- PbMnF₄ (space group Fdd2): PBE+U net magnetic moment 0.00 μB per atom
- NaAcO₂ (space group R3̄m): r2SCAN meta-GGA net magnetic moment 0.00 μB per atom
- MnVN₂ (space group P4/mmm): r2SCAN meta-GGA net magnetic moment 0.00 μB per atom
- InAcTe₂ (space group Fm3̄m): r2SCAN meta-GGA net magnetic moment 0.00 μB per atom
- ScTi2CuB4 (space group Pmm2): r2SCAN meta-GGA net magnetic moment 0.00 μB per atom
- cesium gadolinium sulfate (CsGd(SO₄)₂) (space group R32): r2SCAN meta-GGA net magnetic moment 0.58 μB per atom
- sodium thioarsenate (Na₃AsS₄) (space group I4̄3m): r2SCAN meta-GGA net magnetic moment 0.00 μB per atom
- Na₂Ca₃Sb₄ (space group P1̄): r2SCAN+rVV10 net magnetic moment 0.00 μB per atom